MFM capacitor at 0 V (ferroelectric: tetragonal P4mm BaTiO3 (001), both electrodes: Pt (001)), 17 cation planes thick, ending in BaO, fcc Pt strained to fit the film, abrupt single-domain model, with Pb in place of all the outermost cations at its top interface, polarized toward the top interface; r2SCAN+rVV10 (remark: the same calculation in HSE06 missed its lab check); electron barrier height for polarization directed away from the interface 0.65 eV; φ_Bn at the interface where P points from the film into the electrode 0.59 eV; hole Schottky barrier height with polarization pointing away from the interface 1.58 eV; E_F − E_V at the interface that the polarisation points towards 1.63 eV
diffusion of the interstitial N along the coherent interface of C54 TiSi2(001) with O-terminated α-quartz SiO2(0001), matched at 1:1 surface cells, rotated by 0.1°, SiO2 strained by -2.9% and -3.4%, with a the shortest axis and c the longest; PBEsol (remark: the same calculation in r2SCAN missed its lab check; an idealized interface); activation energy for migration along [110] 1.98 eV; E_a for in-plane migration perpendicular to [110] 1.78 eV; minimum migration barrier over directions, relative to the bulk value 0.97 eV; migration barrier in the easiest direction minus the bulk's, plus the segregation energy -1.15 eV
hydroxylated α-cristobalite SiO2(101) (single silanols, 4.9 OH/nm²), Sb atom (in BrHOSb; bonded to O and Br, and to O of the surface) of the adsorbed product of the step O-SbBr2* + H2O → O-SbBr(OH)* + HBr (earlier: SbBr3 binds at O-H and loses Br as HBr), coverage 0.61 per nm²; r2SCAN ΔSCF on r2SCAN+rVV10 geometries (remark: not checked against measurements; the product may have lower forms; less sure, as electrons probably drifted into a level that the hole pulls down); ΔBE(Sb 3d5/2) vs. gas-phase SbBr3 (reference Sb bonded to 3 Br) -0.19 eV; final-state contribution to the Sb 3d5/2 core-level shift relative to Sb bonded to 3 Br in gas-phase SbBr3 -0.23 eV
a-In-Ga-O (cation ratio In:Ga = 1:2), O atom (bonded to 1 In and 2 Ga; 3.29 Å from the defect) at interstitial H (charge -1; as a hydroxyl; nearest metals Ga at 2.3 Å, Ga at 2.4 Å, Ga at 2.6 Å, Ga at 3.0 Å and In at 3.3 Å); r²SCAN (remark: not checked against measurements; a learned potential made the glass; metals trap two of the electrons, and in HSE06 such forms are almost never as stable as charge +1; without the cell's charged background, about 0.2 eV higher per unit of positive charge; with the core hole its sign may differ); O 1s binding energy shift in the initial-state approximation, relative to the O mean in the pristine film 0.09 eV; change in the atom's initial-state O 1s binding energy on introducing the defect 0.07 eV